Simulation summary

1. GaInS₂ [R3m]: r2SCAN elastic constant C13 10.65 GPa, elastic constant C33 13.65 GPa, elastic constant C44 7.90 GPa, Poisson's ratio (Hill average) 0.259, longitudinal speed of sound in a polycrystal 3.004 km/s, transverse speed of sound in a polycrystal 1.714 km/s
2. CuTlGeS₄ [I-4]: r2SCAN elastic constant C13 34.51 GPa, elastic constant C33 56.15 GPa, elastic constant C44 30.13 GPa, Poisson's ratio (Hill average) 0.286, longitudinal speed of sound in a polycrystal 3.678 km/s, transverse speed of sound in a polycrystal 2.012 km/s
3. AgCuZnSiSe₄ [I-4]: HSE03+SOC elastic constant C13 48.94 GPa, elastic constant C33 80.69 GPa, elastic constant C44 30.41 GPa, Poisson's ratio (Hill average) 0.326, longitudinal speed of sound in a polycrystal 4.162 km/s, transverse speed of sound in a polycrystal 2.114 km/s
4. CsKLi₂Se₂ [P4mm]: PBEsol elastic constant C13 13.15 GPa, elastic constant C33 22.22 GPa, elastic constant C44 8.38 GPa, Poisson's ratio (Hill average) 0.250, longitudinal speed of sound in a polycrystal 3.127 km/s, transverse speed of sound in a polycrystal 1.806 km/s
5. Mg₅SSe₄ [R3m]: PBEsol elastic constant C13 33.72 GPa, elastic constant C33 80.89 GPa, elastic constant C44 13.23 GPa, Poisson's ratio (Hill average) 0.357, longitudinal speed of sound in a polycrystal 4.775 km/s, transverse speed of sound in a polycrystal 2.249 km/s
6. AlLaAg₂ [R-3m]: HSE06 elastic constant C13 55.25 GPa, elastic constant C33 59.07 GPa, elastic constant C44 32.40 GPa, Poisson's ratio (Hill average) 0.328, longitudinal speed of sound in a polycrystal 3.742 km/s, transverse speed of sound in a polycrystal 1.895 km/s
7. Cs₂SeN₂ [R-3m]: AM05 elastic constant C13 6.88 GPa, elastic constant C33 32.73 GPa, elastic constant C44 8.47 GPa, Poisson's ratio (Hill average) 0.255, longitudinal speed of sound in a polycrystal 2.490 km/s, transverse speed of sound in a polycrystal 1.427 km/s
8. Be₃Zn₅S₇Se [P3m1]: PBEsol elastic constant C13 46.92 GPa, elastic constant C33 170.2 GPa, elastic constant C44 33.96 GPa, Poisson's ratio (Hill average) 0.292, longitudinal speed of sound in a polycrystal 5.895 km/s, transverse speed of sound in a polycrystal 3.195 km/s
9. NaLuTe₂ [R-3m]: PBEsol elastic constant C13 19.49 GPa, elastic constant C33 47.15 GPa, elastic constant C44 19.49 GPa, Poisson's ratio (Hill average) 0.242, longitudinal speed of sound in a polycrystal 3.099 km/s, transverse speed of sound in a polycrystal 1.808 km/s
10. LaScS₂ [R-3m]: PBEsol elastic constant C13 85.05 GPa, elastic constant C33 139.3 GPa, elastic constant C44 79.35 GPa, Drude plasma energy (mean over directions) 5.479 eV, Drude plasma energy (in the basal plane) 5.300 eV, Drude plasma energy (along c) 5.820 eV
11. TiSiC₂ [P3m1]: PBEsol elastic constant C13 135.8 GPa, elastic constant C33 192.0 GPa, elastic constant C44 70.87 GPa, Poisson's ratio (Hill average) 0.311, longitudinal speed of sound in a polycrystal 8.868 km/s, transverse speed of sound in a polycrystal 4.646 km/s
12. Y2TeH4 [R-3m]: PBEsol elastic constant C13 31.19 GPa, elastic constant C33 172.4 GPa, elastic constant C44 47.25 GPa, Poisson's ratio (Hill average) 0.209, longitudinal speed of sound in a polycrystal 5.362 km/s, transverse speed of sound in a polycrystal 3.252 km/s
13. SnSi₄C₅ [I-4]: r2SCAN elastic constant C13 126.7 GPa, elastic constant C33 369.8 GPa, elastic constant C44 223.0 GPa, Poisson's ratio (Hill average) 0.172, Vickers hardness (empirical estimate) 26.19 GPa, longitudinal speed of sound in a polycrystal 10.11 km/s
14. LaPtSi₂ [R-3m]: PBEsol elastic constant C13 74.57 GPa, elastic constant C33 152.4 GPa, elastic constant C44 75.72 GPa, Drude plasma energy (mean over directions) 4.219 eV, Drude plasma energy (in the basal plane) 4.247 eV, Drude plasma energy (along c) 4.163 eV
15. CsLiSe [P4/nmm]: LDA elastic constant C13 18.13 GPa, elastic constant C33 37.75 GPa, elastic constant C44 11.87 GPa, Poisson's ratio (Hill average) 0.258, longitudinal speed of sound in a polycrystal 3.133 km/s, transverse speed of sound in a polycrystal 1.790 km/s
16. Ba₂OPo [P4/nmm]: HSE06 elastic constant C13 12.42 GPa, elastic constant C33 64.22 GPa, elastic constant C44 10.55 GPa, Poisson's ratio (Hill average) 0.299, longitudinal speed of sound in a polycrystal 3.016 km/s, transverse speed of sound in a polycrystal 1.614 km/s
17. W2IrRu [P4/mmm]: PBEsol elastic constant C13 259.0 GPa, elastic constant C33 542.2 GPa, elastic constant C44 206.8 GPa, Poisson's ratio (Hill average) 0.289, longitudinal speed of sound in a polycrystal 5.555 km/s, transverse speed of sound in a polycrystal 3.026 km/s
18. TiV₂S₄Se₂ [P-3m1]: rVV10 elastic constant C13 17.26 GPa, elastic constant C33 47.27 GPa, elastic constant C44 13.14 GPa, largest spin moment on one atom 0.904 μB, Poisson's ratio (Hill average) 0.232
19. MoVS3Te [P3m1]: rVV10 elastic constant C13 12.43 GPa, elastic constant C33 56.63 GPa, elastic constant C44 9.56 GPa, largest spin moment on one atom 0.670 μB, Poisson's ratio (Hill average) 0.277
20. TiSi₃C₄ [P3m1]: PBEsol elastic constant C13 83.87 GPa, elastic constant C33 450.2 GPa, elastic constant C44 38.33 GPa, Poisson's ratio (Hill average) 0.306, longitudinal speed of sound in a polycrystal 9.767 km/s, transverse speed of sound in a polycrystal 5.165 km/s
21. LaScSe₂ [P4/mmm]: PBEsol elastic constant C13 19.53 GPa, elastic constant C33 200.3 GPa, elastic constant C44 11.90 GPa, Drude plasma energy (mean over directions) 5.218 eV, Drude plasma energy (in the basal plane) 5.200 eV, Drude plasma energy (along c) 5.253 eV
22. LuCoH6 [R-3m]: LDA elastic constant C13 52.96 GPa, elastic constant C33 163.8 GPa, elastic constant C44 51.49 GPa, Poisson's ratio (Hill average) 0.240, longitudinal speed of sound in a polycrystal 4.930 km/s, transverse speed of sound in a polycrystal 2.884 km/s
23. Mg₄ZnO₅ [R-3m]: PBEsol elastic constant C13 79.16 GPa, elastic constant C33 340.1 GPa, elastic constant C44 92.89 GPa, Poisson's ratio (Hill average) 0.233, longitudinal speed of sound in a polycrystal 8.506 km/s, transverse speed of sound in a polycrystal 5.019 km/s
24. MoPt₂Cu [P4/mmm]: PBEsol elastic constant C13 198.8 GPa, elastic constant C33 338.9 GPa, elastic constant C44 144.6 GPa, Drude plasma energy (mean over directions) 6.064 eV, Drude plasma energy (in the basal plane) 6.275 eV, Drude plasma energy (along c) 5.618 eV
25. Zn₂Mg₂SeTe₃ [R3m]: PBEsol elastic constant C13 28.21 GPa, elastic constant C33 78.60 GPa, elastic constant C44 12.97 GPa, Poisson's ratio (Hill average) 0.333, longitudinal speed of sound in a polycrystal 3.823 km/s, transverse speed of sound in a polycrystal 1.915 km/s
26. PbFCl-type LaSeF [P4/nmm]: PBEsol elastic constant C13 69.80 GPa, elastic constant C33 121.0 GPa, elastic constant C44 45.23 GPa, Poisson's ratio (Hill average) 0.298, longitudinal speed of sound in a polycrystal 4.736 km/s, transverse speed of sound in a polycrystal 2.539 km/s
27. Mg₂CdP₂ [P3m1]: PBEsol elastic constant C13 35.27 GPa, elastic constant C33 107.8 GPa, elastic constant C44 28.31 GPa, Poisson's ratio (Hill average) 0.313, longitudinal speed of sound in a polycrystal 5.218 km/s, transverse speed of sound in a polycrystal 2.724 km/s
28. NaRhSSe [R3m]: PBEsol elastic constant C13 37.61 GPa, elastic constant C33 81.80 GPa, elastic constant C44 11.87 GPa, Poisson's ratio (Hill average) 0.336, longitudinal speed of sound in a polycrystal 4.282 km/s, transverse speed of sound in a polycrystal 2.128 km/s
29. Be₃Cd₂Zn₂Te₇ [R3m]: PBEsol elastic constant C13 30.38 GPa, elastic constant C33 104.3 GPa, elastic constant C44 21.22 GPa, Poisson's ratio (Hill average) 0.292, longitudinal speed of sound in a polycrystal 3.819 km/s, transverse speed of sound in a polycrystal 2.068 km/s
30. Ti₂V₃CN₄ [P-6m2]: PBEsol elastic constant C13 113.3 GPa, elastic constant C33 837.9 GPa, elastic constant C44 105.3 GPa, largest spin moment on one atom 0.247 μB, Poisson's ratio (Hill average) 0.272, longitudinal speed of sound in a polycrystal 9.466 km/s
31. MgGa₂GeN₄ [I-42m]: BEEF-vdW elastic constant C13 123.4 GPa, elastic constant C33 213.8 GPa, elastic constant C44 137.8 GPa, Poisson's ratio (Hill average) 0.251, longitudinal speed of sound in a polycrystal 7.434 km/s, transverse speed of sound in a polycrystal 4.285 km/s
32. BaMgSe2 [R3m]: PBEsol elastic constant C13 27.47 GPa, elastic constant C33 112.3 GPa, elastic constant C44 27.24 GPa, Poisson's ratio (Hill average) 0.285, longitudinal speed of sound in a polycrystal 4.048 km/s, transverse speed of sound in a polycrystal 2.220 km/s